Task: estimate the SevenNet-0 (machine-learned potential) result for rhombohedral CsCuF2 (R-3m).
Answer: volume 17.8 Å³/atom

Q: What does GGA-PBEsol give for monoclinic C2Ge2Si3Ta (Pm) (under 20 GPa pressure)?
A: The volume is 11.9 Å³/atom.

Task: estimate the GGA-PBE result for SnGe2S3 (P3m1).
Answer: volume 22.4 Å³/atom

Task: estimate the PET-MAD-S 1.6 (machine-learned potential) result for Cd3Al (I4/mmm) (at 8 GPa).
Answer: volume 18.4 Å³/atom